c-In2O3, substitutional titanium on the indium site adjacent to a vacancy on the indium sublattice (Ti_{In}–V_{In}), at In sites with 6 O neighbors (average 2.18 Å) and 6 O neighbors (average 2.19 Å), spin moment 2 μB in the +2 charge state and 1 μB in the +1 charge state by HISS (remark: the same atoms are lower as another defect; the host also self-traps holes; such barriers missed their lab check, and real ones can be far lower) → classical barrier for hole capture at charge state +1 (configuration-coordinate diagram) 0.00 eV, Marcus-theory energy barrier to hole capture, initial charge +1 0.00 eV
monoclinic ZrO2 in P21/c, No. 14, substitutional arsenic on the oxygen site (As_{O}), O site type: 3 × Zr at mean 2.09 Å, spin polarization 0 μB at q = +5 and 1 μB at q = +4, metastable minimum used for q = +4 by DFT-r2SCAN (remark: it has rearranged away from the named sites; one charge is never the lowest (negative U); such barriers missed their lab check, and real ones can be far lower) → classical electron-capture energy barrier from the crossing of the configuration-coordinate curves, initial charge +5 0.96 eV